[r2SCAN] NdSrON (P4/mmm, #123), temperature: 600, doping: 20: p-type power factor along the optimal axis relative to the polycrystalline average = 1.34
[r2SCAN] UOBr₄ (I4/m, #87), temperature: 600, doping: 20: p-type power factor along the optimal axis relative to the polycrystalline average = 1.35
[r2SCAN] AlLi₃P₂ (P4̄m2, #115), temperature: 600, doping: 20: p-type power factor along the optimal axis relative to the polycrystalline average = 1.35
[r2SCAN] rock-salt NdN, temperature: 600, doping: 20 (remark: 4f levels left out): p-type power factor along the optimal axis relative to the polycrystalline average = 1.00
[r2SCAN] CuKTe (P6₃/mmc, #194), temperature: 600, doping: 20: p-type power factor along the optimal axis relative to the polycrystalline average = 1.51
[r2SCAN] UPtO₄ (C2/m, #12), temperature: 600, doping: 20: p-type power factor along the optimal axis relative to the polycrystalline average = 1.99
[r2SCAN] beta-UCdO₄, temperature: 600, doping: 20: p-type power factor along the optimal axis relative to the polycrystalline average = 2.06
[r2SCAN] TaCuLi₂Se₄ (P4̄2m, #111), temperature: 600, doping: 20: p-type power factor along the optimal axis relative to the polycrystalline average = 1.76